First-principles data

Q: What does r2SCAN on HSE06 geometries give for Ge on Al's site next to a vacancy of Al in wurtzite AlN (P63mc) (charge +1, spin 3/2, about Cs symmetry, nucleus: N with 3 Al at 1.88 to 1.89 Å, with the most spin, mean of 2 alike) (remark: in a test radical the isotropic part was over 25% off the all-electron value)?
A: The ¹⁴N isotropic hyperfine coupling constant is 16.8 MHz and the ¹⁴N anisotropic hyperfine constant b (A∥ = a + 2b) is 12.1 MHz.

Q: What does DD-PBE0 on HSE06 geometries give for the beryllium-nitrogen pair (Be_B–N_B) in h-BN (at the measured lattice, charge 0, spin 1/2, about Cs symmetry, nucleus: N with 1 N at 1.38 Å and 2 B at 1.46 to 1.48 Å, 1.38 Å from the atom with the most spin)?
A: The ¹⁴N isotropic hyperfine coupling constant is -0.54 MHz, the ¹⁴N anisotropic hyperfine constant b (A∥ = a + 2b) is 4.67 MHz, the CQ(¹⁴N) is 5.22 MHz and the site spin magnetisation (Voronoi-cell integration) is 0.073 electrons.